crystal	symmetry	case	method	remark	result
IGZO	No. 10	P at the O position, with its cations ordered, on the O site with 2 Ga + 2 Zn neighbours at a mean 2.03 Å, net spin 1 μB at charge +2 and 0 μB at charge +1	HSE06	one charge is never the lowest (negative U); such energies were too low in their lab check	vertical emission energy for radiative capture of an electron by the defect in charge state +2 0.72 eV; vertical optical ionization energy, electron to the conduction band, initial charge state +1 2.68 eV; classical (Franck-Condon) emission energy for radiative hole capture at charge +1 0.34 eV; vertical photoionization energy for hole emission from charge state +2 2.30 eV
gallium nitride	-	Sc at the Ga position paired with a Ga-site vacancy, net spin 2 μB at charge +1 and 3 μB at charge 0	DD-r2SCAN	may be a broken-symmetry spin state; the spin is unsure; the pair isn't bound at some charges; such values missed their lab check	vertical emission energy for radiative capture of an electron by the defect in charge state +1 2.37 eV; vertical optical ionization energy, electron to the conduction band, initial charge state 0 3.36 eV; classical (Franck-Condon) emission energy for radiative hole capture at charge 0 0.33 eV; vertical photoionization energy for hole emission from charge state +1 1.32 eV
m-hafnium oxide	-	C interstitial, net spin 1 μB at charge -3 and 0 μB at charge -4, in a metastable form at charge -4	HSE06	one charge is never the lowest (negative U); the same atoms are lower as another defect; the host also self-traps holes; such energies were too low in their lab check	classical (Franck-Condon) emission energy for radiative hole capture at charge -4 2.87 eV
β-silicon nitride	-	Pt interstitial, net spin 0 μB at charge +2 and 1 μB at charge +1	HISS	the spin is unsure; a lower electronic state was found; such values missed their lab check	vertical emission energy for radiative capture of an electron by the defect in charge state +2 4.14 eV; vertical optical ionization energy, electron to the conduction band, initial charge state +1 6.41 eV; classical (Franck-Condon) emission energy for radiative hole capture at charge +1 0.21 eV; vertical photoionization energy for hole emission from charge state +2 2.49 eV
α-quartz silica	-	Be at the Si position, net spin 1 μB at charge -1 and 0 μB at charge -2	HISS	such values missed their lab check	vertical emission energy for radiative capture of an electron by the defect in charge state -1 3.07 eV; vertical optical ionization energy, electron to the conduction band, initial charge state -2 6.25 eV; classical (Franck-Condon) emission energy for radiative hole capture at charge -2 2.73 eV; vertical photoionization energy for hole emission from charge state -1 5.90 eV
beta-Ga2O3	C2/m	Te on O's site, on the O site with 3 Ga neighbours at a mean 1.91 Å, net spin 0 μB at charge +6 and 1 μB at charge +5, in a metastable form at charge +6	r2SCAN	it has rearranged away from the named sites; the same atoms are lower as another defect; one charge is never the lowest (negative U); an unsure charge correction; such energies were too low in their lab check	vertical emission energy for radiative capture of an electron by the defect in charge state +6 0.97 eV
wurtzite ZnO	P63mc	vacancy of O next to interstitial H, net spin 1 μB at charge +2 and 0 μB at charge +1, in a metastable form at charge +1	HISS	one charge is never the lowest (negative U); the pair isn't bound at some charges; such values missed their lab check	vertical emission energy for radiative capture of an electron by the defect in charge state +2 0.73 eV; vertical optical ionization energy, electron to the conduction band, initial charge state +1 3.25 eV; classical (Franck-Condon) emission energy for radiative hole capture at charge +1 0.21 eV; vertical photoionization energy for hole emission from charge state +2 2.73 eV
zinc-blende SiGe	F-43m	interstitial vanadium (V, which isn't a vacancy), an ordered alloy, net spin 2 μB at charge +1 and 1 μB at charge 0, in a metastable form at charge +1	HSE06	a lower electronic state was found; the spin is unsure; such energies were too low in their lab check	vertical emission energy for radiative capture of an electron by the defect in charge state +1 0.08 eV; vertical optical ionization energy, electron to the conduction band, initial charge state 0 0.29 eV; classical (Franck-Condon) emission energy for radiative hole capture at charge 0 0.80 eV; vertical photoionization energy for hole emission from charge state +1 1.01 eV
silicon	-	substitutional Se dopant, net spin 1 μB at charge +1 and 0 μB at charge 0	DD-r2SCAN	such values missed their lab check	vertical emission energy for radiative capture of an electron by the defect in charge state +1 0.27 eV; vertical optical ionization energy, electron to the conduction band, initial charge state 0 0.31 eV; classical (Franck-Condon) emission energy for radiative hole capture at charge 0 0.84 eV; vertical photoionization energy for hole emission from charge state +1 0.88 eV
germanium	-	substitutional Co dopant, net spin 1 μB at charge 0 and 2 μB at charge -1	HSE06	may be a broken-symmetry spin state; depends on the cell's size; such energies were too low in their lab check	vertical emission energy for radiative capture of an electron by the defect in charge state 0 0.61 eV; vertical optical ionization energy, electron to the conduction band, initial charge state -1 0.67 eV; classical (Franck-Condon) emission energy for radiative hole capture at charge -1 0.12 eV; vertical photoionization energy for hole emission from charge state 0 0.18 eV
4H-SiC	P63mc	interstitial Ti, net spin 2 μB at charge +2 and 3 μB at charge +1	HSE06	such energies were too low in their lab check	vertical emission energy for radiative capture of an electron by the defect in charge state +2 0.91 eV; vertical optical ionization energy, electron to the conduction band, initial charge state +1 1.58 eV; classical (Franck-Condon) emission energy for radiative hole capture at charge +1 1.56 eV; vertical photoionization energy for hole emission from charge state +2 2.23 eV
carbon	No. 227	H interstitial, net spin 0 μB at charge +1 and 1 μB at charge 0	DD-r2SCAN	such values missed their lab check	vertical emission energy for radiative capture of an electron by the defect in charge state +1 3.08 eV; vertical optical ionization energy, electron to the conduction band, initial charge state 0 4.24 eV; classical (Franck-Condon) emission energy for radiative hole capture at charge 0 1.34 eV; vertical photoionization energy for hole emission from charge state +1 2.51 eV